Formula  Symmetry  System  Theory  Remark  Result
gas-phase reaction SiEtF3 → SiHF3 + C2H4  -  -  transition-state theory on r2SCAN-D4//PBE0-D3(BJ)  not checked against measurements  log10 of the high-pressure-limit unimolecular rate constant k∞ in s⁻¹ at 200 °C -25.1; log10 of the high-pressure-limit unimolecular rate constant k∞ in s⁻¹ at 300 °C -18.4; log10 of the high-pressure-limit unimolecular rate constant k∞ in s⁻¹ at 400 °C -13.8
isolated slab with 8 metal-atom layers built from bulk P21/c Hf0.5Zr0.5O2 in the (-101) orientation  -  alternate-plane Hf/Zr ordering, 2×1 lateral supercell, bare surfaces  r2SCAN+rVV10  not checked against measurements  specific surface energy (mean of both faces) 1.73 J m-2; ΔE vs. bulk monoclinic (P21/c) 471.8 meV per cation; magnitude of the vacuum potential step across the slab 0.00 eV
amorphous oxide of In and Ga in the atomic ratio 1:1  -  Ga atom (bonded to 4 O; to 5 O without the defect; 2.32 Å from the defect) at an O vacancy (charge +2; the missing O was bonded to 1 In and 3 Ga; nearest metals In at 2.0 Å, Ga at 2.3 Å, Ga at 2.5 Å, Ga at 2.6 Å and Ga at 2.9 Å)  HSE06 on r2SCAN geometries  such values missed their lab check; a learned potential made the glass  ⁷¹Ga NMR quadrupolar coupling parameter C_Q -12.1 MHz
LaPd2As2 (lanthanum palladium arsenide)  I4/mmm  crystal structure from r2SCAN  PBEsol + Boltzmann transport with a constant relaxation time  the same calculation in r2SCAN missed its lab check on Hall coefficients for a constant mean free path  ordinary RH (B ∥ a, B → 0, 295 K) 2.17 ×10⁻¹⁰ m³/C; ordinary weak-field Hall coefficient at 295 K with the field along the c axis (negative for electron-like carriers) 0.827 ×10⁻¹⁰ m³/C; orientationally averaged weak-field ordinary Hall coefficient at 295 K 1.72 ×10⁻¹⁰ m³/C
amorphous In-Zn oxide (In:Zn = 1:2)  -  H atom (neighbours In at 1.86 Å (which has 4 O), In at 1.99 Å (4 O); nearest O at 2.67 and 2.69 Å) at an O vacancy holding one H (charge +1; as H on metal; the missing O was bonded to 4 In; nearest metals In at 1.9 Å, In at 2.2 Å, In at 2.5 Å, Zn at 2.9 Å and In at 2.9 Å)  LAK on r2SCAN geometries  such values missed their lab check, which had only other elements; a learned potential made the glass  ²H C_Q 0.052 MHz; asymmetry parameter η of the electric field gradient tensor 0.31
bare W(110)  -  reaction H2 → H* + H*, 1.13 nm² cell  RPBE//r2SCAN+rVV10  r2SCAN+rVV10 missed its lab check on barriers; the adsorbed molecule has a nearly broken bond  energy barrier with respect to the adsorbed state 0.04 eV
anatase TiO2  I4_1/amd  Cu substitutional on Ti (Cu_Ti), charge +1, spin 2, about Cs symmetry, nucleus: O with 1 Cu at 2.04 Å and 2 Ti at 2.08 to 2.15 Å, 2.04 Å from the atom with the most spin  r2SCAN on HSE06 geometries  a lower, rearranged state exists; in a test radical the isotropic part was over 25% off the all-electron value  ¹⁷O Fermi contact term -34.0 MHz; axial component of the ¹⁷O hyperfine tensor, (A∥ − A_iso)/2 -27.5 MHz
clean Si0.5Ge0.5(001)-(2×1) strained to Si (−2.0%)  -  reaction PH3(g) → PH2* + H* (dissociative adsorption) at the two atoms of one dimer (bare Ge and bare Ge), surface supercell of 2.36 nm²  transition-state theory on HSE06-D3(BJ)//r2SCAN+rVV10  r2SCAN+rVV10 missed its lab check on barriers; one random arrangement of the alloy  base-10 logarithm of the per-site rate (s⁻¹, per free site) of barrier crossing from the gas at 1 Torr and 400 °C 2.9; base-10 logarithm of the per-site rate (s⁻¹, per free site) of barrier crossing from the gas at 1 Torr and 600 °C 2.8; base-10 logarithm of the per-site rate (s⁻¹, per free site) of barrier crossing from the gas at 1 Torr and 800 °C 2.8; base-10 logarithm of the per-site rate (s⁻¹, per free site) of barrier crossing from the gas at 1 Torr and 1000 °C 2.8
clean RuAl(110)  -  surface Al atom (bonded to 6 Ru and 2 Al, and to 2 F of the adsorbate; 0.2 Å above the adsorbate-free surface's top heavy atom) beside reacted SF6 (split into F3S (on Ru), 2 × F (on Al and Ru) and F (on Al)), at a coverage of 1.00/nm²  PBEsol ΔSCF on r2SCAN+rVV10 geometries  its lab check passed, but had no case like this; other products may be lower  binding energy offset of the aluminum 2p3/2 photoemission peak from the substrate's own peak 1.31 eV
polar o-Hf0.5Zr0.5O2 with 6.25% of the cations replaced by Ge  -  lattice-matched to the polar phase's (111) plane under +1% biaxial strain, own minimum-energy orientation, cation disorder from a single Hf15Zr15Ge2O64 SQS  LDA  not checked against measurements  energy relative to the polar orthorhombic Pca2_1 film 0.0 meV per formula unit
beta-Si3N4  P6_3/m  C interstitial (C_i), charge -1, spin 1/2, about Cs symmetry, nucleus: Si with 3 N at 1.72 to 1.74 Å and 1 C at 1.85 Å, 2.52 Å from the atom with the most spin, mean of 2 alike  r2SCAN on HSE06 geometries  the isotropic part lacks core polarization  ²⁹Si isotropic hyperfine coupling constant -103 MHz; anisotropic HF interaction constant b for ²⁹Si (defined by A∥ = a + 2b) -5.09 MHz
*CH3 → *CH2 + *H on the Al/Co-terminated CoAl(110) facet  -  -  RPBE//rev-vdW-DF2  not checked against measurements  reaction energy with each species adsorbed separately -0.02 eV
gas-phase dissociative electron attachment e⁻ + AlPhCl2 → AlCl2 + Ph⁻  -  -  r2SCAN-D4//ωB97X-D3(BJ)  not checked against measurements  0 K thermochemical threshold energy 2.86 eV
SiO2  -  lattice O atom given an initial recoil energy, α-quartz type, PKA coordinated by 2 Si, 180-atom supercell, 0 K, recoil direction [0.45 0.55 -1 -0.62], 48° from the direction to a bonded neighbor, impact parameter 0.6 Å with the O atom 4.5 Å ahead, PKA energy 22.6 eV, single trajectory  r2SCAN molecular dynamics  -  kinetic energy of the primary knock-on atom at 2.73 fs 20.17 eV; kinetic energy of the primary knock-on atom at 4.1 fs 17.95 eV; kinetic energy of the primary knock-on atom at 5.53 fs 16.39 eV; kinetic energy of the primary knock-on atom at 8.62 fs 14.15 eV; kinetic energy of the primary knock-on atom at 12.84 fs 10.10 eV; kinetic energy of the primary knock-on atom at 18.86 fs 6.66 eV
Mg-doped rutile TiO2 with 1 Mg replacing Ti and 1 O vacancy per 8 formula units  -  most stable configuration found, (110)-oriented film coherently strained on IrO2, P1 symmetry, ideal rutile axes with a ≤ b  LDA  not checked against measurements; functionals disagree on whether it's polar; for one orientation of the dopants; undoped rutile TiO2 comes out much too soft; includes local shifts around the defects  average a-axis polar displacement of titanium atoms 0.000 Å; avg. Ti polar shift ∥ b 0.015 Å; mean Ti polar displacement ⟨uc⟩ 0.182 Å
gas-phase dissociative electron attachment e⁻ + GaMe2(GeH3) → GaMe(GeH3) + CH3⁻  -  -  r2SCAN-D4//ωB97X-D3(BJ)  not checked against measurements  0 K thermochemical threshold energy 3.03 eV
reaction cyclo[CCHCHCHCH]* → cyclo[CCCHCHCH]* + H* on Al/Sc-terminated Al3Sc(111) precovered with 13.8 Al per nm²  -  A = 1.16 nm²  optB88-vdW//rev-vdW-DF2  the same calculation in rev-vdW-DF2 missed its lab check on clean surfaces' barriers  activation energy from the adsorbed reactant 1.01 eV; change in transition-state energy from the clean surface, with both energies relative to the gas 0.27 eV
the reaction Ta(CH3O)2N* → Ta(CH3O)2* + N* on N-terminated ε-TaN(10-11)  -  -  harmonic transition-state theory on rev-vdW-DF2  this method missed its lab check on barriers  log10(kf/s⁻¹) at 200 °C -1.9; log10(kf/s⁻¹) at 300 °C 0.8; log10(kf/s⁻¹) at 400 °C 2.7; log10(k_rev/s⁻¹) at 300 °C, per site at unit coverages 9.5
hcp Ru(0001) / 12 atomic planes of O-terminated rutile RuO2(100) / hcp Ru(0001) junction  -  bottom-to-top order, commensurate at 12:5:12 surface unit cells, ≤3% strain, close-packed directions aligned  r²SCAN  an idealized interface; a layer is distorted or partly rebuilt; a lower structure may exist  interplanar separation across the RuO2/upper Ru interface 1.52 Å; shortest O-Ru contact at the top Ru-on-RuO2 interface 1.99 Å; shortest Ru-Ru distance (between the RuO2 and the upper Ru) 2.46 Å
a-InGaZnO4  -  O atom (neighbours Ga at 1.84 Å (which has 4 O), Zn at 2.06 Å (5 O), In at 2.10 Å (5 O); 3.33 Å from the defect) at an O vacancy (charge +1; the missing O was bonded to 3 In and 1 Zn; nearest metals Zn at 1.8 Å, In at 2.2 Å, In at 2.4 Å, In at 2.5 Å and Zn at 3.0 Å)  LAK on r2SCAN geometries  not checked against measurements; a learned potential made the glass; this form is never the stable one in HSE06  ¹⁷O isotropic hyperfine coupling constant -33.8 MHz; ¹⁷O HFC tensor principal value of least magnitude -24.2 MHz; intermediate-magnitude principal value of the ¹⁷O hyperfine tensor -24.4 MHz; largest-magnitude principal value of the ¹⁷O hyperfine tensor -52.7 MHz
amorphous HfO2 sandwiched between Ti3AlC(001) electrodes  -  O atom (bonded to 1 Al at 1.85 Å and 2 Hf at 2.03 to 2.73 Å; 2.0 Å into the amorphous HfO2 from the electrode's outer plane) in a stack  PBEsol ΔSCF on r2SCAN geometries  atoms' shifts narrowly missed their lab check; one small model of the interface; the stack's own moments are left out; the oxide's binding energies are probably too high  BE(O 1s) from the Fermi level after calibration against a single measured line 530.30 eV
wurtzite ZnO  P63mc  Mg on Zn's site next to interstitial Li, charge +1, atom: Li with 3 O at 1.92 to 1.93 Å and 6 Zn at 2.39 to 2.48 Å, part of the defect  HSE06 ΔSCF on r2SCAN geometries  such values missed their lab check, which had only other elements  Li 1s binding energy minus that of lithium substituting for zinc in charge state -1 2.71 eV
polar orthorhombic (Pca21) HfO2 with V on 6.25% of the cation sites and N on 3.12% of the anion sites  -  stress-free, one quasi-random Hf30V2O62N2 cell  r2SCAN+rVV10  -  average Bader charge of V 2.19 e; average Bader charge of Hf 2.73 e; average Bader charge of O -1.35 e; average Bader charge of N -1.18 e
bond scission of adsorbed CCHCHCHC that gives CCHCHCC* and H* on rhodium (211)  -  -  r2SCAN+rVV10//rev-vdW-DF2  not checked against measurements; the slab's lower magnetic state isn't used  reaction energy with each species adsorbed separately 0.30 eV
NbAs (niobium arsenide)  I4_1md  isolated [110] wire in vacuum, 0.96 nm in diameter,, 20 atoms/cell, cell formula Nb10As10  r²SCAN  -  fraction of bulk bonds broken in the ideal cut (bond cutoff 3.16 Å) 23 %; fraction of undercoordinated atoms in the ideal bulk-cut structure 70 %
amorphous In-Ga-Zn-O (In:Ga:Zn = 1:3:6)  -  Ga atom (bonded to 4 O; 2.95 Å from the defect) at interstitial H (charge +1; as a hydroxyl; nearest metals Zn at 2.5 Å, Zn at 2.5 Å, In at 2.7 Å, Ga at 2.9 Å and Zn at 3.0 Å)  r²SCAN  not checked against measurements; a learned potential made the glass; the structure isn't a minimum in HSE06; without the cell's charged background, about 0.2 eV higher per unit of positive charge; with the core hole its sign may differ  Ga 1s binding energy shift in the initial-state approximation, relative to the Ga mean in the pristine film -0.21 eV; Ga 1s BE shift (initial state only, same atom, defective minus pristine) 0.10 eV
one Ti atom on substrate-free monolayer 1H-WS2 with an isolated O_S point defect in the top S sublayer  -  -  RPBE on r2SCAN+rVV10 geometries  the same calculation in r2SCAN+rVV10 missed its lab check  E_ads at the most favorable site, referenced to the isolated atom, positive for binding 2.30 eV; relative energy of the permeation transition state (reference: isolated atom) 1.25 eV; energy at the global minimum site vs. adatom on the pristine sheet -0.76 eV; relative energy of the pass-through transition state (zero: adatom on pristine sheet) 2.79 eV
HCl on clean In0.5Ga0.5As(110)  -  coverage 0.69 per nm², reacted: split into Cl (on In) and H (on As), 1 Cl-H bond opened  r2SCAN+rVV10  this method missed its lab check; the alloy is an ordered stand-in; other products may be lower  reactive adsorption energy E_ads vs. gas-phase adsorbate (more negative = stronger binding) -1.16 eV
HF* → F* + H* on Co/Si-terminated CoSi(100)  -  -  RPBE//rev-vdW-DF2  not checked against measurements  reaction energy with each species adsorbed separately -1.00 eV
B + Al system (two neutral atoms in free space)  -  lowest-energy state found, zero impact parameter, as a function of c.m. collision energy  scalar-relativistic ωB97M-V  not checked against measurements  classical turning point at 1000 eV 0.2589 Å; classical turning point at 3000 eV 0.1388 Å
SOCl2 on a clean silicon (100) surface, p(2×2) reconstruction with asymmetric (buckled) dimers  -  0.85 intact molecules per nm²  r2SCAN+rVV10  at best metastable, as a reacted form is lower in r2SCAN+rVV10; a bond of the surface opens  E_def(surface) 1.79 eV; adsorbate preparation energy 2.58 eV; interaction energy between the distorted adsorbate and distorted surface -7.00 eV; nonlocal dispersion component of E_ads -0.34 eV; ΔE_ZPE on adsorption 0.00 eV; harmonic wavenumber of the highest-frequency adsorbate mode 792 1/cm
Si-N bond scission by aqueous H3PO4 in Si(NH2)(OH)2-NHSiH3 (a model cluster for Si3N4)  -  3 additional explicit water molecules, 1 M etchant, associative mechanism  PBE0-D3(BJ)/SMD//B3LYP-D4  this method missed its lab check; probably overstates the barrier, as another protonated group would leave first; ωB97M-V's Si-N barriers are far below those from measured etch rates  free energy of activation ΔG_act (25 °C, max. rise from reactants or any prior minimum) 29.6 kJ mol⁻¹; log10(k_Eyring/s⁻¹) per bond at 25 °C with 1 mol/L etchant 7.6